Calculations on Bi2Sb in P-3m1, trigonal with r²SCAN yield a net magnetization of 0.0 μB per atom.
Calculations on NaAlSiO4 in Cc with HSE06 yield a net magnetization of 0.0 μB per atom.
With r²SCAN+rVV10, we obtain for CaPt3P in P4/nmm a net magnetization of 0.0 μB per atom.
With r²SCAN+rVV10, we obtain for SnN2H2 in I-42d, tetragonal a net magnetization of 0.0 μB per atom.
With r²SCAN+U, we obtain for Li2VO3 in Cmcm, orthorhombic (remark: the magnetic order is undecided) a net magnetization of 0.0 μB per atom.
Calculations on LiTi2Si2 in P4/mbm, tetragonal with r²SCAN yield a net magnetization of 0.0 μB per atom.
With r²SCAN+rVV10, we obtain for ScTaS4 in P2/m a net magnetization of 0.0 μB per atom.
Calculations on TmOCl in R-3m, rhombohedral with vdW-DF-cx (remark: 4f moments left out) yield a net magnetization of 0.0 μB per atom.
With r²SCAN, we obtain for MgZr in P4/mmm a net magnetization of 0.0 μB per atom.
With r²SCAN+rVV10, we obtain for Ag2CdI4 in I-42m a net magnetization of 0.0 μB per atom.
Calculations on ICl3 (iodine(III) chloride) in P-1, triclinic with r²SCAN+D4 yield a net magnetization of 0.0 μB per atom.
With r²SCAN+rVV10, we obtain for MgTe in F-43m a net magnetization of 0.0 μB per atom.
Calculations on Na3TmHg2Pb2 in R-3m, rhombohedral with r²SCAN (remark: 4f moments left out) yield a net magnetization of 0.0 μB per atom.
Calculations on LuRhIn5 in P4/mmm, tetragonal with r²SCAN yield a net magnetization of 0.0 μB per atom.
With rev-vdW-DF2, we obtain for YInSe2 in R-3m, rhombohedral a net magnetization of 0.0 μB per atom.
With r²SCAN, we obtain for LaRhSi2 in Cmcm, orthorhombic a net magnetization of 0.0 μB per atom.